compound	case	functional	remark	initial-state part of the N 1s shift (relative to N bonded to 2 C and Hf in gaseous HfCp(NMe2)3, a mean over 3 such atoms) [eV]
adsorbate-free hexagonal La2O3(0001)	N atom (bonded to 2 C and Hf, and to La of the surface; one of 3 alike) of intact adsorbed HfCp(NMe2)3, coverage 0.83 × 10¹⁴ cm⁻²	r2SCAN ΔSCF on r2SCAN+rVV10 geometries	not checked against measurements	0.55